crystal  space group  system  theory  result  experimental value
tetragonal ordered Si$_{0.125}$Ge$_{0.875}$  P-4m2  4 GPa  DFT (PBEsol)  average volume per atom 21.5 Å3/atom  -
alpha-Zr  P6$_{3}$/mmc  shear strain of +4.5% between the [11-20] and [0001] directions  r2SCAN meta-GGA  electron-phonon coupling parameter 0.604; electron mean free path (EMFP) at 300 K 3.387 nm  unstrained Zr (P63/mmc): electron–phonon coupling constant = 0.41 (empirical value)